PET-MAD-S 1.6 (machine-learned potential) run on MoNiP2 (P63/mmc), neutral P-on-Mo antisite, 32-atom cell, from the pure elements finished: defect formation energy = 3.52 eV